Computed values

[r2SCAN+rVV10] orthorhombic silicon diselenide (010)/cubic cadmium sulfide (110), lattice match 2: W_sep = 0.182 J/m^2, closest atomic contact across the interface = 3.28 Å, interface dipole potential = -0.416 eV
[r2SCAN+rVV10] cubic ytterbium(100)/fcc gold(100), lattice match 2: W_sep = 4.39 J/m^2, closest atomic contact across the interface = 2.78 Å, contact potential = -2.52 eV
[r2SCAN+rVV10] cubic Nb₃Al₂C(100)/hexagonal hafnium(101̄0): W_sep = 4.62 J/m^2, closest atomic contact across the interface = 2.18 Å, contact potential = 0.205 eV
[r2SCAN+rVV10] cubic hafnium nitride (100)/monoclinic zirconium triselenide (001) (remark: this method failed a lab check: work of separation): W_sep = 1.75 J/m^2
[r2SCAN+rVV10] Pbcn CaNb2O6(010) on P42/nmc ZrO2(100), fit 2: W_sep = 1.82 J/m^2, closest atomic contact across the interface = 1.91 Å, interface dipole potential = 1.20 eV
[r2SCAN+rVV10] 4H-CdBr₂(0001) [4H polytype]/hexagonal molybdenum ditelluride (0001), lattice match 2: W_sep = 0.222 J/m^2, closest atomic contact across the interface = 3.72 Å, interface dipole potential = -0.0412 eV
[r2SCAN+rVV10] C2/c SrSiO3(11-1) on Ibam Ba2ZnSb2(010): W_sep = 0.468 J/m^2, closest atomic contact across the interface = 2.52 Å, interface dipole potential = 0.152 eV
[r2SCAN+rVV10] cubic gallium nitride (110)/orthorhombic silver sulfate (011): W_sep = 1.40 J/m^2, closest atomic contact across the interface = 2.04 Å, interface dipole potential = 0.708 eV
[r2SCAN+rVV10] cubic zinc aluminate (100)/cubic strontium oxide (100): W_sep = 1.93 J/m^2, closest atomic contact across the interface = 1.73 Å, interface dipole potential = 3.16 eV
[r2SCAN+rVV10] tetragonal VNi₃(001)/orthorhombic dimolybdenum carbide (111): W_sep = 4.82 J/m^2, closest atomic contact across the interface = 1.95 Å, contact potential = 0.692 eV
[r2SCAN+rVV10] rhombohedral iridium trifluoride (101̄4)/cubic barium stannate (110): W_sep = 2.91 J/m^2, closest atomic contact across the interface = 1.97 Å, interface dipole potential = 2.10 eV
[r2SCAN+rVV10] Fm-3m MgS(100) on Pnma Sr2Si(001): W_sep = 0.639 J/m^2, closest atomic contact across the interface = 2.63 Å, interface dipole potential = 0.919 eV
[r2SCAN+rVV10] trigonal magnesium iodide (0001)/rhombohedral yttrium oxyfluoride (0001): W_sep = 0.195 J/m^2, closest atomic contact across the interface = 3.15 Å, interface dipole potential = -0.184 eV
[r2SCAN+rVV10] tetragonal molybdenum dioxide (101)/hexagonal tungsten carbide (101̄0), lattice match 3: W_sep = 2.98 J/m^2, closest atomic contact across the interface = 1.43 Å
[r2SCAN+rVV10] CsCl-type thorium monotelluride (110)/tetragonal MnGa(001), lattice match 4: W_sep = 2.30 J/m^2, closest atomic contact across the interface = 2.85 Å
[r2SCAN+rVV10] hexagonal Nb₂AlC(0001)/cubic calcium(111): W_sep = 2.43 J/m^2, closest atomic contact across the interface = 3.07 Å, contact potential = 1.84 eV